DFT results

| compound | space group | system | method | density of states within about 0.4 eV of the Fermi level [states/eV per atom] | spin polarisation near the Fermi level [%] | largest spin moment on one atom [μB] |
|---|---|---|---|---|---|---|
| Mg14MnGa | P-6m2 | neutral Ga-on-Mg antisite (next to 1 Ga, 10 Mg and 1 Mn), 48-atom cell | SCAN | 0.384 | -14.72 | 4.123 |